Computed values

r2SCAN with a full core hole run on low-density amorphous InGaZnO4 (5.53 g/cm³), O atom (neighbours Ga at 1.84 Å (which has 5 O), In at 2.10 Å (5 O), In at 2.15 Å (6 O)), quenched structure 2, no defects, broadening of 1 eV, energy axis shifted so the ZnO peak matches experiment (remark: not checked against measurements; a learned potential made the glass) finished: peak cross-section of the O K-edge absorption (1st of 5 peaks) = 0.83 Mb, peak cross-section of the O K-edge absorption (2nd of 5 peaks) = 0.89 Mb, peak cross-section of the O K-edge absorption (3rd of 5 peaks) = 0.73 Mb, peak cross-section of the O K-edge absorption (4th of 5 peaks) = 0.44 Mb, peak cross-section of the O K-edge absorption (5th of 5 peaks) = 0.43 Mb